Calculations on a Ga atom (bonded to 4 O at 1.80 to 1.87 Å) (the lower in coupling of 2 such) in amorphous Ga-Zn mixed oxide with a molar Ga-to-Zn ratio of 5:1 (melt-quench model no. 3, without defects) with r²SCAN with semicore states (remark: such values missed their lab check; a learned potential made the glass) yield a ⁷¹Ga quadrupole coupling constant (C_Q) of -13.5 MHz.

With HSE06 on r²SCAN geometries, we obtain for a Ga atom (bonded to 4 O; 2.39 Å from the defect) at interstitial H (charge -1; as a hydroxyl; nearest metals Ga at 2.4 Å, Ga at 2.4 Å, Ga at 2.6 Å, Ga at 2.6 Å and Ga at 2.6 Å) in amorphous Ga2O3 (remark: such values missed their lab check; a learned potential made the glass; metals trap two of the electrons; includes a lasting rearrangement of the glass) a ⁷¹Ga quadrupole coupling constant (C_Q) of -24.4 MHz.

Calculations on a Ga atom (bonded to 5 O at 1.87 to 1.95 Å) in amorphous oxide with a metal composition of In:Ga:Zn = 1:4:1 (melt-quench model no. 4, without defects) with LAK on r²SCAN geometries (remark: such values missed their lab check; a learned potential made the glass) yield a ⁷¹Ga quadrupole coupling constant (C_Q) of 23.3 MHz.

With HSE06 on r²SCAN geometries, we obtain for a Ga atom (bonded to 5 O; 3.19 Å from the defect) at interstitial H (charge -1; as H on metal; nearest metals Zn at 1.6 Å, Ga at 1.8 Å, Ga at 2.9 Å, Zn at 3.1 Å and Zn at 3.2 Å) in amorphous Ga-Zn mixed oxide with a molar Ga-to-Zn ratio of 2:1 (remark: such values missed their lab check; a learned potential made the glass; usually not the lowest form at this charge) a ⁷¹Ga quadrupole coupling constant (C_Q) of -15.5 MHz.

Calculations on a Ga atom (bonded to 4 O at 1.80 to 1.87 Å) in amorphous oxide with a metal composition of In:Ga:Zn = 4:1:1 (melt-quench model no. 6, without defects) with r²SCAN with semicore states (remark: such values missed their lab check; a learned potential made the glass) yield a ⁷¹Ga quadrupole coupling constant (C_Q) of -17.4 MHz.

Calculations on a Ga atom (bonded to 4 O; 3.17 Å from the defect) at interstitial H (charge -1; as H on metal; nearest metals Ga at 1.7 Å, Ga at 1.8 Å, Ga at 2.7 Å, Ga at 3.2 Å and Ga at 3.2 Å) in amorphous In-Ga mixed oxide with a molar In-to-Ga ratio of 1:5 with LAK on r²SCAN geometries (remark: such values missed their lab check; a learned potential made the glass; usually not the lowest form at this charge) yield a ⁷¹Ga quadrupole coupling constant (C_Q) of -22.5 MHz.

Calculations on a Ga atom (bonded to 4 O; 3.72 Å from the defect) at an O vacancy holding one H (charge +1; as H on metal; the missing O was bonded to 2 In and 1 Ga; nearest metals Ga at 1.7 Å, In at 2.1 Å, In at 2.3 Å, Ga at 3.4 Å and Ga at 3.5 Å) in amorphous In-Ga mixed oxide with a molar In-to-Ga ratio of 1:2 with HSE06 on r²SCAN geometries (remark: such values missed their lab check; a learned potential made the glass) yield a ⁷¹Ga quadrupole coupling constant (C_Q) of 22.6 MHz.

With r2SCAN, we obtain for a Ga atom (bonded to 5 O; 3.89 Å from the defect) at an O vacancy holding two H (charge 0; as two H on metals; the missing O was bonded to 2 Ga and 1 Zn; nearest metals Ga at 1.8 Å, Ga at 1.9 Å, Zn at 2.4 Å, Zn at 2.6 Å and Ga at 3.4 Å) in amorphous Ga-Zn mixed oxide with a molar Ga-to-Zn ratio of 1:1 (remark: such values missed their lab check; a learned potential made the glass; includes a lasting rearrangement of the glass) a ⁷¹Ga quadrupole coupling constant (C_Q) of -24.9 MHz and an asymmetry ηQ of the quadrupole coupling tensor of 0.68.

With r²SCAN with semicore states, we obtain for a Ga atom (bonded to 4 O at 1.82 to 1.92 Å) in amorphous Ga-Zn mixed oxide with a molar Ga-to-Zn ratio of 1:2 (melt-quench model no. 3, without defects) (remark: such values missed their lab check; a learned potential made the glass) a ⁷¹Ga quadrupole coupling constant (C_Q) of 23.5 MHz.

Calculations on a Ga atom (bonded to 5 O at 1.86 to 2.02 Å) in amorphous oxide with a metal composition of In:Ga:Zn = 3:2:1 (melt-quench model no. 7, without defects) with r²SCAN with semicore states (remark: such values missed their lab check; a learned potential made the glass) yield a ⁷¹Ga quadrupole coupling constant (C_Q) of 15.6 MHz.

Calculations on a Ga atom (bonded to 4 O at 1.83 to 1.86 Å) (the 2nd highest in coupling of 3 such) in amorphous oxide with a metal composition of In:Ga:Zn = 2:3:1 (melt-quench model no. 7, without defects) with LAK on r²SCAN geometries (remark: such values missed their lab check; a learned potential made the glass) yield a ⁷¹Ga quadrupole coupling constant (C_Q) of 11.8 MHz.

With r²SCAN with semicore states, we obtain for a Ga atom (bonded to 5 O at 1.84 to 2.24 Å) in amorphous In-Ga mixed oxide with a molar In-to-Ga ratio of 1:1 (melt-quench model no. 5, without defects) (remark: such values missed their lab check; a learned potential made the glass) a ⁷¹Ga quadrupole coupling constant (C_Q) of -18.0 MHz.

With HSE06 on r²SCAN geometries, we obtain for a Ga atom (neighbours O at 1.91, 1.95, 2.00 and 2.06 Å; H at 1.67 Å; nearest metal Zn at 2.90 Å; 1.67 Å from the defect) at an O vacancy holding two H (charge +2; as one H on metal and a hydroxyl; the missing O was bonded to 1 In, 1 Ga and 1 Zn; nearest metals Zn at 1.9 Å, Ga at 2.1 Å, In at 2.9 Å, Ga at 3.3 Å and Ga at 3.3 Å) in amorphous oxide with a metal composition of In:Ga:Zn = 1:2:1 (remark: such values missed their lab check; a learned potential made the glass) a ⁷¹Ga quadrupole coupling constant (C_Q) of -9.7 MHz and an asymmetry ηQ of the quadrupole coupling tensor of 0.42.